Calculations on H<sub>3</sub>LiNi<sub>2</sub> [P3<sub>1</sub>12, No. 151] with r²SCAN yield a formation energy of -0.17 eV per atom. Calculations on TaSCl [R3m] with r²SCAN yield a formation energy of -1.33 eV per atom.